BeMg2S2Se in P3m1, neutral Be vacancy, 24-atom cell, from the pure elements
functional: MACE-MPA-0 (machine-learned potential)
defect formation energy: 3.43 eV

Au2PbP2 in Cmcm, no. 63, neutral lead vacancy, simulation box of 30 atoms
functional: DFT (PBE)
average DOS within approximately ±0.4 eV of the Fermi level: 0.343 states/eV per atom

In3Al2P3As2 (11-20) in R3m, no. 160, t_film = 6.2 Å
functional: DFT (PBE)
ionization energy: 5.29 eV

fluorite-type PtAl2 in Fm-3m, no. 225, neutral interstitial platinum, simulation box of 48 atoms
functional: rev-vdW-DF2
average DOS within approximately ±0.4 eV of the Fermi level: 0.355 states/eV per atom